Relaxed structures from a DFT study of 4H-SiC (P63mc) with O on 2.78% of the Si sites (1.3×10²¹ cm⁻³); periodic array of neutral dopants, site beside 4 C (hexagonal), at the undoped r2SCAN lattice

They can include metastable forms, forms that only their symmetry keeps from distorting, and reference structures, such as a clean host or a free molecule. Many lattices were held, and may come from another functional.

A doped cell (36 C, 1 O and 35 Si atoms, net moment 2 μB), relaxed in r2SCAN on the undoped crystal's lattice:
72
Lattice="9.2335 0 0 -4.6167 7.9964 0 0 0 10.0772" pbc="T T T"
Si 3.086 0.003 0.003
Si 6.147 0.003 0.003
Si -3.056 5.34 0.037
Si 0 5.337 0
Si 3.056 5.34 0.037
O 4.617 7.64 0.283
C 4.617 7.844 1.816
C 1.535 2.644 1.875
C 7.699 2.644 1.875
C 4.617 2.654 1.884
C 0 5.315 1.889
C 3.059 5.295 1.912
C 6.174 5.295 1.912
C -1.54 7.981 1.887
C 1.54 7.981 1.887
Si 0 1.717 2.436
Si 3.078 1.762 2.511
Si 6.156 1.762 2.511
Si -1.526 4.418 2.531
Si 1.526 4.418 2.531
Si 4.617 4.424 2.531
Si -3.052 7.062 2.526
Si 0 7.093 2.515
Si 3.052 7.062 2.526
C 0 1.744 4.363
C 3.08 1.773 4.405
C 6.153 1.773 4.405
C -1.539 4.44 4.422
C 1.539 4.44 4.422
C 4.617 4.44 4.427
C -3.08 7.103 4.418
C 0 7.101 4.403
C 3.08 7.103 4.418
Si 1.536 2.658 5.014
Si 4.617 2.661 5.04
Si 7.697 2.658 5.014
Si 0 5.331 5.044
Si -1.533 7.993 5.031
Si 1.533 7.993 5.031
Si 4.617 7.99 5.043
Si 3.084 5.332 5.058
Si 6.149 5.332 5.058
C 3.083 0.003 6.908
C 6.15 0.003 6.908
C -1.539 2.688 6.897
C 1.539 2.688 6.897
C 4.617 2.673 6.929
C 0 5.344 6.93
C 0 0.034 6.951
C -3.095 5.36 6.96
C 3.095 5.36 6.96
Si 1.558 0.918 7.536
Si 7.676 0.918 7.536
Si 0 3.563 7.543
Si 4.617 0.893 7.557
Si 3.08 3.572 7.556
Si 6.153 3.572 7.556
Si -1.539 6.233 7.564
Si 1.539 6.233 7.564
Si 4.617 6.291 7.634
C 1.754 1.028 9.355
C 7.48 1.028 9.355
C 0 3.568 9.441
C 4.617 0.891 9.455
C 3.092 3.591 9.45
C 6.142 3.591 9.45
C -1.537 6.229 9.46
C 1.537 6.229 9.46
C 4.617 6.275 9.628
Si -1.543 2.696 10.068
Si 1.543 2.696 10.068
Si 4.617 2.672 10.071

A doped cell (36 C, 1 O and 35 Si atoms, net moment 2 μB), relaxed in r2SCAN on the undoped crystal's lattice:
72
Lattice="9.2335 0 0 -4.6167 7.9964 0 0 0 10.0772" pbc="T T T"
Si 1.539 2.656 0.004
Si 4.618 2.656 0.004
Si 0.009 5.335 0
Si 6.148 5.335 0
Si -1.538 7.988 0.008
C 6.306 0.057 1.845
C 9.084 0.057 1.846
C 3.078 5.058 1.804
C 1.525 2.627 1.892
C 4.632 2.627 1.892
C -1.538 2.716 1.89
C 0.018 5.339 1.89
C 6.139 5.339 1.89
C -1.538 7.985 1.894
O 3.078 7.453 2.225
Si -0.032 1.804 2.53
Si 3.078 1.763 2.522
Si 6.189 1.804 2.529
Si 1.529 4.414 2.528
Si 4.628 4.414 2.529
Si -1.538 4.48 2.525
Si -3.151 7.101 2.529
Si 0.075 7.101 2.529
C -0.007 1.781 4.418
C 3.078 1.774 4.416
C 6.164 1.781 4.418
C 1.535 4.434 4.417
C 4.622 4.434 4.417
C -1.538 4.456 4.417
C -3.088 7.111 4.415
C 0.012 7.111 4.415
C 3.079 7.104 4.669
Si -1.538 2.676 5.043
Si 1.537 2.66 5.04
Si 4.62 2.66 5.04
Si 0.006 5.333 5.043
Si 3.079 5.309 5.04
Si 6.151 5.333 5.043
Si -1.538 7.994 5.031
Si 0.007 0.011 5.056
Si 6.151 0.011 5.056
C 0.01 0.007 6.946
C 6.147 0.007 6.947
C -1.538 2.676 6.926
C 1.537 2.659 6.927
C 4.619 2.659 6.927
C -3.08 5.333 6.93
C 0.003 5.333 6.93
C 3.078 5.312 6.94
C -1.538 7.992 6.925
Si 7.695 0.899 7.546
Si 1.544 0.886 7.566
Si 4.612 0.886 7.566
Si 3.078 3.538 7.558
Si 0.004 3.555 7.559
Si 6.153 3.555 7.559
Si -1.538 6.218 7.561
Si 1.545 6.217 7.558
Si 4.612 6.217 7.558
C 7.695 0.911 9.425
C 3.078 3.527 9.44
C 1.541 0.88 9.463
C 4.616 0.88 9.463
C 0.006 3.557 9.455
C 6.15 3.557 9.455
C -1.538 6.215 9.457
C 1.548 6.219 9.453
C 4.609 6.219 9.453
Si 6.179 0.007 10.04
Si 9.211 0.007 10.04
Si -1.538 2.681 10.075
Si 3.078 5.311 10.063

A doped cell (36 C, 1 O and 35 Si atoms), relaxed in r2SCAN on the undoped crystal's lattice:
72
Lattice="9.2335 0 0 -4.6167 7.9964 0 0 0 10.0772" pbc="T T T"
Si 3.078 0 0.001
Si -1.539 2.665 0.001
Si 1.539 2.666 0.001
Si 4.617 2.666 0.001
Si -3.078 5.331 0.001
Si 0 5.331 0.001
Si 3.078 5.349 0.004
Si 1.554 7.988 0.004
Si 4.601 7.988 0.004
C 0.125 0.072 1.859
C 6.031 0.072 1.859
C -1.539 2.669 1.889
C 1.537 2.667 1.888
C 4.619 2.667 1.888
C 3.078 5.187 1.859
C -3.074 5.329 1.889
C -0.003 5.329 1.889
C -1.539 7.994 1.888
Si -0.01 1.785 2.527
Si 3.078 1.777 2.516
Si 6.166 1.785 2.527
Si -1.539 4.442 2.52
Si 1.527 4.447 2.527
Si 4.629 4.447 2.527
Si -3.076 7.095 2.527
Si -0.002 7.095 2.527
O 3.078 7.108 2.859
C -0.002 1.782 4.416
C 3.078 1.777 4.413
C 6.157 1.782 4.416
C -1.539 4.442 4.416
C 1.534 4.441 4.416
C 4.622 4.441 4.416
C -3.074 7.104 4.416
C -0.003 7.104 4.416
C 3.078 7.108 4.369
Si 0.011 0.007 5.021
Si 3.078 0.001 5.037
Si 6.144 0.007 5.021
Si -1.539 2.667 5.043
Si 1.539 2.665 5.037
Si 4.616 2.665 5.037
Si -3.076 5.33 5.043
Si -0.001 5.33 5.043
Si 3.078 5.318 5.021
C -1.539 2.666 6.929
C 1.538 2.666 6.925
C 4.618 2.666 6.925
C -3.077 5.331 6.929
C -0.001 5.331 6.929
C 3.078 5.337 6.913
C -1.539 7.995 6.925
C 1.544 7.993 6.913
C 4.611 7.993 6.913
Si 1.538 0.888 7.554
Si 4.618 0.888 7.554
Si 7.695 0.888 7.554
Si 0 3.554 7.561
Si 3.078 3.555 7.554
Si 6.156 3.554 7.561
Si -1.539 6.22 7.561
Si 1.54 6.22 7.554
Si 4.616 6.22 7.554
C 1.537 0.888 9.449
C 4.618 0.888 9.449
C 7.695 0.888 9.449
C 3.078 3.556 9.449
C 1.539 6.22 9.449
C 4.616 6.22 9.449
C 0 3.554 9.454
C 6.156 3.554 9.454
C -1.539 6.219 9.454

A doped cell (36 C, 1 O and 35 Si atoms), relaxed in r2SCAN on the undoped crystal's lattice:
72
Lattice="9.2335 0 0 -4.6167 7.9964 0 0 0 10.0772" pbc="T T T"
Si -1.539 2.665 0
Si 1.538 2.666 0.008
Si 4.617 2.666 0.008
Si -3.078 5.331 0
Si 0 5.331 0
Si -1.539 7.996 0.008
C 0.006 0.004 1.852
C 6.149 0.004 1.852
C -1.539 2.67 1.89
C 1.537 2.667 1.896
C 4.619 2.667 1.896
C -3.074 5.329 1.89
C -0.004 5.329 1.89
C 3.078 5.323 1.852
C -1.539 7.994 1.896
O 3.078 7.108 2.305
Si -0.024 1.771 2.535
Si 3.078 1.777 2.526
Si 6.18 1.771 2.535
Si -1.539 4.442 2.525
Si 1.532 4.466 2.535
Si 4.624 4.466 2.535
Si -3.095 7.09 2.535
Si 0.017 7.09 2.535
C 0 1.778 4.42
C 3.078 1.777 4.419
C 6.156 1.778 4.42
C -1.539 4.442 4.418
C 1.538 4.442 4.42
C 4.618 4.442 4.42
C -3.077 7.107 4.42
C -0.001 7.107 4.42
C 3.078 7.108 4.599
Si 0.002 0.001 5.037
Si 3.078 0 5.041
Si 6.153 0.001 5.037
Si -1.539 2.665 5.045
Si 1.539 2.665 5.041
Si 4.617 2.665 5.041
Si -3.078 5.331 5.045
Si 0 5.331 5.045
Si 3.078 5.328 5.037
C 0.009 0.005 6.937
C 3.078 0 6.931
C 6.147 0.005 6.937
C -1.539 2.667 6.93
C 1.539 2.665 6.931
C 4.616 2.665 6.931
C -3.077 5.33 6.93
C -0.001 5.33 6.93
C 3.078 5.321 6.937
Si 1.542 0.89 7.565
Si 4.613 0.89 7.565
Si 7.695 0.888 7.552
Si 0.001 3.554 7.561
Si 3.078 3.55 7.565
Si 6.155 3.554 7.561
Si -1.539 6.22 7.561
Si 1.539 6.22 7.552
Si 4.616 6.22 7.552
C 7.695 0.891 9.444
C 1.536 6.218 9.444
C 4.619 6.218 9.444
C 1.541 0.89 9.462
C 4.615 0.89 9.462
C 0 3.554 9.457
C 3.078 3.552 9.462
C 6.155 3.554 9.457
C -1.539 6.22 9.457
Si 3.078 5.342 10.055
Si 1.549 7.991 10.055
Si 4.607 7.991 10.055

A doped cell (36 C, 1 O and 35 Si atoms, net moment 2 μB), relaxed in r2SCAN on the undoped crystal's lattice:
72
Lattice="9.2335 0 0 -4.6167 7.9964 0 0 0 10.0772" pbc="T T T"
Si 1.525 2.655 0.011
Si 7.687 2.659 0.01
Si -0.006 5.327 0.001
Si 6.148 5.326 0.01
Si -1.555 7.988 0.011
Si 4.55 7.957 0.078
C 5.934 0.108 1.798
C 3.061 5.084 1.798
C 1.516 2.64 1.898
C 4.608 2.659 1.883
C 7.69 2.661 1.898
C -0.012 5.323 1.89
C 6.151 5.328 1.898
C -1.572 7.988 1.898
C 4.575 7.971 2.062
Si 3.071 1.772 2.521
Si 6.148 1.784 2.512
Si -1.545 4.438 2.527
Si 1.516 4.429 2.522
Si 4.62 4.431 2.512
Si -0.022 7.093 2.522
Si -0.015 1.79 2.563
Si -3.074 7.087 2.563
O 3.396 7.292 2.8
C 3.205 7.181 4.335
C 0.021 1.809 4.445
C 3.089 1.783 4.419
C 6.171 1.796 4.401
C -1.525 4.45 4.423
C 4.642 4.444 4.401
C 1.557 4.462 4.413
C -3.04 7.108 4.445
C 0.027 7.113 4.413
Si 3.107 0.007 5.05
Si 6.195 0.022 4.979
Si 1.56 2.686 5.05
Si 4.63 2.672 5.029
Si 0.016 5.339 5.042
Si 3.118 5.353 4.979
Si 0.073 0.041 5.076
Si -1.529 2.677 5.053
Si -3.063 5.332 5.053
C 0.011 0.006 6.948
C 3.08 0.003 6.938
C -1.536 2.667 6.94
C 1.543 2.665 6.938
C 4.626 2.67 6.915
C -3.074 5.331 6.94
C 0.004 5.332 6.928
C 3.089 5.352 6.891
C 1.563 7.995 6.892
Si 4.623 0.89 7.538
Si 3.083 3.558 7.538
Si 1.546 6.223 7.539
Si 1.539 0.887 7.593
Si 7.701 0.888 7.567
Si 0.004 3.557 7.566
Si 6.158 3.554 7.568
Si -1.534 6.22 7.566
Si 4.62 6.224 7.566
C 4.593 0.886 9.425
C 3.064 3.534 9.425
C 1.53 6.213 9.436
C 1.496 0.863 9.509
C 7.677 0.879 9.468
C -0.008 3.548 9.459
C 6.148 3.549 9.462
C -1.547 6.214 9.459
C 4.6 6.208 9.468
Si 4.604 2.657 10.072
Si 3.059 5.312 10.057
Si 1.514 7.988 10.057
